Calculated properties

- CrTeSe$_4$ in C2/m, #12: r²SCAN+rVV10 band centre from the Fermi level (filled shells, Se 4p) -2.82 eV
- Tm3PbC in Pm-3m: r2SCAN band centre from the Fermi level (filled shells, C 2p) -2.86 eV
- NpNi$_2$Na$_2$Te$_4$ in C2/m, #12: r²SCAN+rVV10 band centre from the Fermi level (filled shells, Te 5s) -11.25 eV, electrons per atom (filled shells, Te 5p) 4.6, band centre from the Fermi level (filled shells, Te 5p) -2.89 eV
- SnRhTe$_4$ in C2/m, #12: r²SCAN+rVV10 band centre from the Fermi level (filled shells, Te 5s) -11.15 eV, electrons per atom (filled shells, Te 5p) 4.1, band centre from the Fermi level (filled shells, Te 5p) -2.75 eV
- GaAuSc$_4$C$_2$ in P$\bar{6}$m2, #187: r2SCAN band centre from the Fermi level (filled shells, Ga 4p) -1.56 eV, electrons per atom (filled shells, C 2p) 3.5, band centre from the Fermi level (filled shells, C 2p) -2.24 eV
- Cu2GeTe4 in I-42m: r²SCAN+rVV10 band centre from the Fermi level (filled shells, Te 5s) -11.26 eV, electrons per atom (filled shells, Te 5p) 4.3, band centre from the Fermi level (filled shells, Te 5p) -2.81 eV
- La$_8$SbP$_3$Te$_4$ in R$\bar{3}$m, #166: r²SCAN+rVV10 band centre from the Fermi level (filled shells, Sb 5p) -2.36 eV, electrons per atom (filled shells, P 3p) 3.8, band centre from the Fermi level (filled shells, P 3p) -2.63 eV, electrons per atom (filled shells, Te 5s) 1.6, band centre from the Fermi level (filled shells, Te 5s) -11.82 eV, electrons per atom (filled shells, Te 5p) 4.4
- Bi$_2$CdEu in I4/mmm, #139: r²SCAN+rVV10 band centre from the Fermi level (filled shells, Bi 6s) -11.01 eV, electrons per atom (filled shells, Bi 6p) 3.6, band centre from the Fermi level (filled shells, Bi 6p) -2.54 eV